Calculated properties

HSE06 run on MoO6RhY (space group P-31c, No. 163) finished: calculated E_gap = 2.47 eV
QSGW run on Ca2STe (space group R-3m, No. 166) finished: calculated E_gap = 3.49 eV
DD-r²SCANH with spin-orbit coupling run on BaLuHO2 (space group Imma) finished: calculated E_gap = 4.99 eV
HSE06 run on CuLuS2 (space group Pnma, No. 62) finished: calculated E_gap = 2.79 eV
HSE06 run on zinc germanium nitride (space group P-62m, No. 189) finished: calculated E_gap = 2.82 eV; vs measured: ZnGeN2 (orthorhombic, Pna21): band gap = 3.3 eV (direct)
HSE06 run on Mg7O40RhSn15Tl (space group P1, No. 1) finished: calculated E_gap = 1.71 eV
G0W0 with spin-orbit coupling run on BaPbS2 (space group I41/amd, No. 141) finished: calculated E_gap = 2.03 eV
HSE06 run on Li4MgS5Zn2 (space group P-4m2, No. 115) finished: calculated E_gap = 3.76 eV
r2SCAN run on Cu5Hg2BeGe2Te10 (space group I-42m), no spin finished: calculated E_gap = 0.00 eV
r2SCAN run on ErHfN2 (space group I41/amd) (remark: 4f levels left out) finished: calculated E_gap = 0.00 eV
r2SCAN run on N3ReSc (space group Cmcm, No. 63) finished: calculated E_gap = 0.00 eV
r2SCAN run on O16Rh8Sr3 (space group Pmm2, No. 25) finished: calculated E_gap = 0.07 eV